Computed values

compound & space group & system & functional & remark & result \\
\hline
amorphous Al₂O₃ with 7.2 OH per 100 Å² of surface & - & MoCl5 adsorbed on a full inhibitor layer of 1,3-diisopropylimidazol-2-ylidene (bound by IiPr → IiPr*; 0.9 per nm²), 1.11 nm² periodic slab model & r2SCAN+rVV10 & one patch of a glass that a learned potential made; the slab has a lower form & minimum interatomic distance between Cl of the adsorbed molecule and H of the substrate surface 2.28 angstrom; minimum interatomic distance between Mo of the adsorbed molecule and O of the substrate surface 2.03 angstrom; precursor Mo height relative to the top of the undisturbed layer (highest heavy atom) -1.5 angstrom; net Bader charge of the adsorbed molecule -0.25 e \\
isolated TiO₂(001) slab of 4 cation planes built from the α-PbO₂-like Pbcn phase & - & Miller indices referred to a 4.5 × 5.5 × 4.9 Å cell, clean surface & r2SCAN+rVV10 & not checked against measurements & cation Bader charge averaged over cation layer 1 on both sides (layer 1 = outermost) 2.29 e; cation Bader charge averaged over cation layer 2 on both sides (layer 1 = outermost) 2.34 e \\
clean Si(001)-2×1, calculated in a cell of four dimers & - & reaction PH3(g) → PH2* + H* (dissociative adsorption) at the two atoms of one dimer (bare Si and bare Si), 1.18 nm² cell & HSE06-D3(BJ)//r2SCAN+rVV10 & r2SCAN+rVV10 missed its lab check on barriers & barrier height referenced to the adsorbed state 0.79 eV; E_TS relative to separated reactants -0.63 eV; reverse activation energy 1.80 eV \\
a free-standing (100) film of 6 cation layers cut from α-PbO2-type (Pbcn) SnO2 & - & indexed on a 4.7 × 5.7 × 5.2 Å cell, bare & r2SCAN+rVV10 & not checked against measurements; the k-mesh can miss a band edge & mean electron affinity χ of the two faces, referenced to the bulk conduction band minimum 6.83 eV \\
amorphous Ta2O5 with 4.7 OH per nm² & - & reaction C5H13O3Si* + H2O → C5H14O3Si + OH* at a full inhibitor layer of trimethoxy(propyl)silane (bound by Si(nPr)(OMe)3 + H* → SiC5H13O2* + CH4O; 1.6 per nm²), 1.27 nm² cell, gas at 10 Pa & transition-state theory on ωB97M-V//r2SCAN+rVV10 & r2SCAN+rVV10 missed its lab check on layers' densities and losses; one patch of a glass that a learned potential made; the loss may only thin the layer; the slab has a lower form & log10 of the net rate per site in s⁻¹ at 150 °C, ignoring competing reactions -8.7; log10 of the net rate per site in s⁻¹ at 250 °C, ignoring competing reactions -6.2; log10 of the net rate per site in s⁻¹ at 350 °C, ignoring competing reactions -5.0; log10 of the net rate per site in s⁻¹ at 450 °C, ignoring competing reactions -4.2 \\
low-density non-crystalline InGaZnO₄ (mass density 5.24 g/cm³) & - & Ga atom (bonded to 4 O; 3.78 Å from the defect) at an O vacancy holding one H (charge -1; as H on metal; the missing O was bonded to 1 In and 2 Zn; nearest metals In at 1.7 Å, Zn at 1.8 Å, Zn at 1.9 Å, Zn at 2.5 Å and Zn at 3.2 Å) & DFT-r2SCAN & such values missed their lab check; a learned potential made the glass; metals trap two of the electrons, and in HSE06 such forms are almost never as stable as charge +1 & C_Q(⁷¹Ga) 14.2 MHz; quadrupolar asymmetry 0.68 \\
BCl₂(OH)⁺ → BCl₂⁺ + OH (gas phase) & - & - & ωB97M-V//ωB97X-D3(BJ) & not checked against measurements & E_diss at 0 K 2.36 eV \\
4H-SiC & P63mc & Pb on Si's site, 4H polytype, hexagonal (h) Si site, neutral, 1e20 defects/cm³ & HSE06 (partly with r2SCAN force constants) + T-matrix and Boltzmann transport & the same calculation in r2SCAN missed its lab check; from a small supercell, whose images affect the defect strongly & in-plane (⊥ c) lattice thermal conductivity at 300 K 148 W/(m·K); κ_L ∥ c at 300 K 129 W/(m·K) \\
isolated slab with 5 metal-atom layers built from bulk ferroelectric Pca21 Hf₀.₅Zr₀.₅O₂ in the (111) orientation & - & polarization along the c axis, alternating Hf/Zr layers, per 45 Å² surface cell: 4 adsorbed H₂O per side, 1 H⁺ moved from the positive to the negative side & r2SCAN+rVV10 & not checked against measurements & effective coordination number (ECN) in cation layer 1, counting from the positively polarised face 6.9; effective coordination number (ECN) in cation layer 2, counting from the positively polarised face 6.8; effective coordination number (ECN) in cation layer 3, counting from the positively polarised face 6.8; effective coordination number (ECN) in cation layer 4, counting from the positively polarised face 6.7; effective coordination number (ECN) in cation layer 5, counting from the positively polarised face 6.7 \\
IrAl & Pm-3m & free-standing 3.03 nm thick (111) film, 35 atomic layers, both faces Al-terminated, 300 K, current along [10-1] & PBEsol on rescaled r2SCAN geometries & not checked against measurements & ballistic-limit G/W (chemical potential shift Δμ = -0.2 eV) 13.8 G₀/nm; ballistic-limit G/W (chemical potential shift Δμ = -0.1 eV) 12.2 G₀/nm; ballistic-limit G/W (chemical potential shift Δμ = +0.1 eV) 11.7 G₀/nm; ballistic-limit G/W (chemical potential shift Δμ = +0.2 eV) 11.9 G₀/nm \\
NiB & Cmcm & (101) top surface, current in that plane and perpendicular to [10-1], single crystal with fully diffuse surfaces & r2SCAN + a Boltzmann size-effect model & not checked against measurements; its bulk resistivity comes from a calculation that missed its lab check & ρ(295 K) of a square wire, w = h = 5 nm 36.8 μΩ-cm; ρ(295 K) of a square wire, w = h = 10 nm 22.6 μΩ-cm; ρ(295 K) of a square wire, w = h = 20 nm 15.7 μΩ-cm \\
aqueous [Zn(C₃H₁₀N₂)(H₂O)₄]²⁺ ion & - & octahedral, singlet, ligand bound by 2 amine N; ligand, in any protonation state: 1,3-diaminopropane & B3LYP-D4/C-PCM with no outer waters & - & r(O–H) for the most positive H 0.971 angstrom; vibrational ZPE 632.8 kJ mol⁻¹; number of atoms directly bonded to the zinc atom 6 \\
AcOOH-mediated oxidation of the silicon model compound SiH(OH)₂–SiH₃ at its Si–Si bond in water & - & explicit solvation by 3 extra waters, 1 molar etchant, oxidation in more than one elementary step & ωB97M-V/C-PCM//B3LYP-D4 & this method missed its lab check; the change with temperature is unreliable & log₁₀(k_TST/s⁻¹) per bond (80 °C, [etchant] = 1 M) -0.7 \\
Si(001)-(2×1) with all other surface sites capped by H & - & reaction Si2H6(g) → SiH3* + SiH3* (dissociative adsorption; SiH3 goes to the Si atom and SiH3 to the Ge atom) at the two atoms of one dimer (bare Si and bare Ge), 2.36 nm² simulation cell & transition-state theory on RPBE//r2SCAN+rVV10 & r2SCAN+rVV10 missed its lab check on barriers & log10 of the rate in s⁻¹ per unoccupied site for gas-phase reactant at 1 Torr crossing the barrier at 400 °C -7.3; log10 of the rate in s⁻¹ per unoccupied site for gas-phase reactant at 1 Torr crossing the barrier at 600 °C -5.2; log10 of the rate in s⁻¹ per unoccupied site for gas-phase reactant at 1 Torr crossing the barrier at 800 °C -3.9; log10 of the rate in s⁻¹ per unoccupied site for gas-phase reactant at 1 Torr crossing the barrier at 1000 °C -2.9 \\
amorphous indium gallium zinc oxide with an atomic ratio of In:Ga:Zn = 2:1:2 & - & O atom (of a hydroxyl; neighbours Ga at 2.04 Å (which has 5 O), Ga at 2.07 Å (5 O), Zn at 2.13 Å (5 O); H at 0.974 Å; 0.97 Å from the defect) at interstitial H (charge +1; as a hydroxyl; nearest metals Ga at 2.3 Å, Zn at 2.4 Å, Ga at 2.5 Å, Ga at 2.9 Å and In at 3.3 Å), 1 eV line broadening, absolute energy scale set by the measured peak of ZnO & LAK with a full core hole on r2SCAN geometries & not checked against measurements; a learned potential made the glass; includes a lasting rearrangement of the glass & O K-edge absorption cross section at the 1st of 3 peaks 2.11 Mb; maximum cross-section σ_max of O K-edge absorption peak 2 of 3 0.74 Mb; O K-edge XANES peak cross-section (peak 3 of 3) 0.58 Mb \\
[RuO₂F(OH)(H₂O)] = [RuO₂F(OH)₂]⁻ + H⁺ in aqueous solution & - & - & r2SCAN-D4/SMD//B3LYP-D4 with no outer waters and a literature proton hydration energy & the same calculation in ωB97M-V/SMD missed its lab check; the method's mean absolute error on like measurements is 4.0 log units; a closed shell was kept, though an open one is lower & ionisation constant pKa at 25 °C 0.7 \\
O vacancy close to the Al₀.₂₅Ga₀.₇₅N(0001)/Al₂O₃ interface & - & a-Al₂O₃/Al₀.₂₅Ga₀.₇₅N(0001̄) N-face, interface 2, 3.2 Å into the a-Al₂O₃, site bonded to 3 Al & TASK & one site in one model; includes a wider rearrangement of the stack; not converged with the cell's size; a lower structure may be missing; the same calculation in HSE06 missed its lab check & (+2/+1) charge transition level above the VBM of Al₀.₂₅Ga₀.₇₅N 2.31 eV \\
the gas-phase oxidative addition RuCl2(CO)2 + HCl → RuHCl3(CO)2 & - & - & transition-state theory with Eckart tunneling on r2SCAN-D4//ωB97X-D3(BJ) & the same calculation in ωB97M-V missed its lab check on rates; may be far slower at low pressure & base-10 logarithm of the limiting high-pressure rate constant k_∞ in cm³ molecule⁻¹ s⁻¹ at 100 °C -21.6; base-10 logarithm of the limiting high-pressure rate constant k_∞ in cm³ molecule⁻¹ s⁻¹ at 200 °C -19.8; base-10 logarithm of the limiting high-pressure rate constant k_∞ in cm³ molecule⁻¹ s⁻¹ at 300 °C -18.6; base-10 logarithm of the limiting high-pressure rate constant k_∞ in cm³ molecule⁻¹ s⁻¹ at 400 °C -17.7 \\
amorphous In-Ga-Zn oxide (In:Ga:Zn = 1:2:1) & - & O atom (bonded to 3 Ga at 1.86 to 1.91 Å), defect-free, quenched sample 4 & LAK on r2SCAN geometries & such values missed their lab check; a learned potential made the glass & nuclear quadrupole coupling constant C_Q of ¹⁷O 5.68 MHz \\
Al(CH3)3F adsorbed on Al-terminated Al3Ti(110) & - & - & rev-vdW-DF2 & - & shortest F-Al distance (adsorbate F, surface Al) 1.81 angstrom; maximum Al-C bond length within the adsorbate 2.03 angstrom; aluminum–fluorine bond length in the adsorbate 1.90 angstrom \\
near-interface oxygen vacancy in a-SiO₂/a-InGaZnO₄, structural model 2 & - & 0.5 Å into the amorphous SiO2 from interface 2, total charge +1, reaction: H in the O vacancy → the vacancy + H on a nearby anion & HISS & one path at one site in one model; not checked against measurements & forward reaction barrier 3.03 eV \\
GaAs & F4̄3m, cubic & coherent (111) twin boundary, rotation twin, +2% biaxial in-plane strain (tension positive), recurring with a period of 36 Å & DFT-r2SCAN & not checked against measurements & computed energy gap E_g of the pristine crystal (no fault) 0.582 eV \\
an extra Al atom in amorphous MgSiO3 & - & charge +3, Fermi level at mid-gap, mean over cells' lowest sites & DD-PBE0 on r2SCAN geometries & not checked against measurements; a learned potential made the glass & dissolution energy with respect to a free Al atom -7.41 eV \\
gaseous Al(acac)2⁺ & - & singlet, cation of: bis(acetylacetonato)aluminium & ωB97X-D3(BJ) & - & zero-point vibrational energy 6.270 eV \\
gas-phase dissociative ionization e⁻ + SiH2(OMe2) → SiH2 + Me2O⁺ + 2 e⁻ & - & - & PBE0-D3(BJ)//ωB97X-D3(BJ) & not checked against measurements & thermochemical threshold at 0 K 10.46 eV \\
free pair of neutral antimony and hafnium atoms & - & lowest state found, E_int/V_nn, with V_nn the nuclear repulsion energy & scalar-relativistic r2SCAN & not checked against measurements & screening function at an interatomic distance of 0.9 Å 0.00750; screening function at an interatomic distance of 1 Å 0.00531 \\
NbBe2 & Fd-3m & r2SCAN structure & r2SCAN + spin-orbit coupling + Boltzmann transport with a constant relaxation time & the same calculation in r2SCAN missed its lab check on Hall coefficients for a constant mean free path & ordinary Hall effect (OHE) coefficient at 295 K (weak field, negative for electrons) 2.52 ×10⁻¹⁰ m³/C \\
reaction MoH2(cyclo[CCHCHCHCH])(Cp)* → MoH2(Cp)* + cyclo[CCHCHCHCH]* on Mo(111) & - & - & optB88-vdW//rev-vdW-DF2 & the same calculation in rev-vdW-DF2 missed its lab check & energy barrier for the surface reaction from the adsorbed initial state 0.47 eV \\
gas-phase reaction ZnH(CF3) → ZnH + CF3 & - & - & a collision-limit estimate on r2SCAN-D4//PBE0-D3(BJ) & not checked against measurements & log10 of the upper limit to the high-pressure-limit rate constant (s⁻¹) at 200 °C -13.5; log10 of the upper limit to the high-pressure-limit rate constant (s⁻¹) at 300 °C -8.1; log10 of the upper limit to the high-pressure-limit rate constant (s⁻¹) at 400 °C -4.3 \\
amorphous Si₃N₄ with surface densities of 4.3 NH₂ and 4.3 NH per nm² & - & reaction N-H* + Ru(EtCp)(dmpd) → N-Ru(EtCp)* + Hdmpd (Ru(EtCp)(dmpd) = (2,4-dimethylpentadienyl)(ethylcyclopentadienyl)ruthenium), 1.16 nm² periodic slab model & r2SCAN+rVV10 & this method missed its lab check on barriers; crowded by its periodic images; its edge-sharing tetrahedra may be unusually reactive; one patch of a glass that a learned potential made; the saddle may be that of another motion; the slab has a lower form & surface reaction barrier starting from the adsorbed state 1.27 eV; E_TS relative to the separated reactants 0.31 eV \\
the gas-phase dissociation W(CO)(PH3)⁺ → W(PH3) + CO⁺ & - & - & ωB97M-V//ωB97X-D3(BJ) & not checked against measurements; a ground state's spin is unsure & E_diss at 0 K 9.49 eV \\
iPrOH adsorbed on diamond(100)-(2×1), with one H on each dimer atom & - & non-dissociative adsorption, θ = 0.99 nm⁻² & HSE06-D3//r2SCAN+rVV10 & not checked against measurements & ΔE_ads (negative means binding) -0.30 eV \\